Computed values

Within r2SCAN+rVV10, a single O2 molecule on free-standing monolayer hexagonal BN with a four-atom nanopore centred on a missing N, rimmed by 6 atoms each with one H (noncovalently adsorbed) is found to have a O-O bond length in the molecule of 1.223 Å, a largest displacement of an atom of the sheet of 0.03 Å and a net spin moment of 2 μB.